Computed values

| Formula | Symmetry | System | Functional | Remark | Result |
|---|---|---|---|---|---|
| CuMn2(PO4)2 | P-1 | temperature: 300 | Boltzmann equation in PET-OMat, on a structure that the potential relaxed and DFT didn't | without scattering by spins | lattice thermal conductivity along b at 300 K by the Boltzmann equation in a learned potential 6.32 W/(m K); lattice thermal conductivity along c at 300 K by the Boltzmann equation in a learned potential 4.94 W/(m K) |
| alpha-MnMoO4 | C2/m | temperature: 300, grain: 20 | Boltzmann equation in PET-OMat, on a structure that the potential relaxed and DFT didn't | without scattering by spins | lattice thermal conductivity along b at 300 K by the Boltzmann equation in a learned potential 1.11 W/(m K); lattice thermal conductivity along c at 300 K by the Boltzmann equation in a learned potential 1.45 W/(m K); mean lattice thermal conductivity in grains of 20 nm at 300 K by the Boltzmann equation in a learned potential 1.01 W/(m K) |
| CaGeN | P4/nmm | temperature: 300 | Boltzmann equation in PET-MAD, on a structure that the potential relaxed and DFT didn't | without scattering by electrons; metallic, and in good metals electrons carry most of the heat; the lattice part leaves out scattering by electrons, so may be too high | lattice thermal conductivity along b at 300 K by the Boltzmann equation in a learned potential 6.43 W/(m K); lattice thermal conductivity along c at 300 K by the Boltzmann equation in a learned potential 6.31 W/(m K) |
| Sr3ScCrO6 | R-3c | temperature: 300 | Boltzmann equation in PET-OMat, on a structure that the potential relaxed and DFT didn't | without scattering by spins | lattice thermal conductivity along b at 300 K by the Boltzmann equation in a learned potential 4.20 W/(m K); lattice thermal conductivity along c at 300 K by the Boltzmann equation in a learned potential 9.35 W/(m K) |
| Bi10Te3 | R-3m | temperature: 300 | Boltzmann equation in PET-OMAD, on a structure that the potential relaxed and DFT didn't | without scattering by electrons; metallic, and in good metals electrons carry most of the heat; the lattice part leaves out scattering by electrons, so may be too high | lattice thermal conductivity along b at 300 K by the Boltzmann equation in a learned potential 1.54 W/(m K); lattice thermal conductivity along c at 300 K by the Boltzmann equation in a learned potential 1.32 W/(m K) |
| Co4ZnGa11 | P2/m | temperature: 300 | Boltzmann equation in PET-MAD, on a structure that the potential relaxed and DFT didn't | without scattering by electrons; metallic, and in good metals electrons carry most of the heat; the lattice part leaves out scattering by electrons, so may be too high | lattice thermal conductivity along b at 300 K by the Boltzmann equation in a learned potential 2.78 W/(m K); lattice thermal conductivity along c at 300 K by the Boltzmann equation in a learned potential 3.59 W/(m K) |
| Cu11Nb6O26 | P-1 | temperature: 300 | Boltzmann equation in PET-OMat, on a structure that the potential relaxed and DFT didn't | without scattering by spins | lattice thermal conductivity along b at 300 K by the Boltzmann equation in a learned potential 1.20 W/(m K); lattice thermal conductivity along c at 300 K by the Boltzmann equation in a learned potential 2.09 W/(m K) |
| Ge3Te4 | R-3m | temperature: 300 | Boltzmann equation in PET-MAD, on a structure that the potential relaxed and DFT didn't | without scattering by electrons; metallic, and in good metals electrons carry most of the heat; the lattice part leaves out scattering by electrons, so may be too high | lattice thermal conductivity along b at 300 K by the Boltzmann equation in a learned potential 3.03 W/(m K); lattice thermal conductivity along c at 300 K by the Boltzmann equation in a learned potential 0.50 W/(m K) |